[r2SCAN+rVV10] HgBe2Te3 in Imm2, #44: E_f = -0.34 eV atom⁻¹
[r2SCAN] MnTiN2 in Pna21, #33: max. atomic moment = 3.72 μB, magnetisation μ0M = 0.00 T, energy of the lowest non-ferromagnetic order relative to the ferromagnetic state = -197.1 meV per magnetic atom
[r2SCAN] La3Ni4 in R-3, #148: modulus of elasticity in shear = 17 GPa, Young's modulus of elasticity = 47 GPa
[HSE06] LiPb3SiS4Br3 in P63, #173: calculated electronic band gap = 3.71 eV
[r2SCAN] NaSr3Ti4O12 in Im-3m (remark: the magnetic order is undecided): net magnetization = 0.05 μ_B/atom
[r2SCAN+U] ZnMn12Al7Si11O44(AsO4) in P1, #1: calculated density = 4.30 g/cc
[r2SCAN] HfZrAg2 in P4mm: E_f = -0.12 eV atom⁻¹
[r2SCAN+rVV10] Ag2MgBe3Al2Te8 in P1: calculated electronic band gap = 2.25 eV
[HSE06] Cs2NaBiBr6 in Fm-3m: calculated electronic band gap = 3.87 eV
[r2SCAN] Mn4Fe8Ru2Si4Bi5 in Cmmm, #65: calculated density = 8.92 g/cc, energy above the convex hull of competing phases = 282 meV per atom, energy of cohesion = 4.00 eV atom⁻¹, DOS at EF = 0.41 per eV per atom
[r2SCAN+U] Li4Ni5O12 in C2/c, #15: calculated density = 4.50 g/cc, energy above the convex hull of competing phases = 44 meV per atom
[r2SCAN+rVV10] BaTa16Re6Sb4 in P4/mmm: net magnetization = 0.00 μ_B/atom
[learned potential, on a structure that it relaxed and DFT didn't] FeB(111) in Cmcm, #63, slab: large: O adsorption energy from a machine-learned potential (geometry optimized with that potential, not DFT) = -0.48 eV
[r2SCAN] ScSi2 in Cmcm, #63: average energy of a set of vacancies = 1.85 eV
[r2SCAN] Ti2TcFe in Fm-3m, #225: modulus of elasticity in shear = 79 GPa, Young's modulus of elasticity = 206 GPa
[r2SCAN+rVV10] ordered SnSe0.75S1.25 in R3m, #160: volume = 24.5 Å³ per atom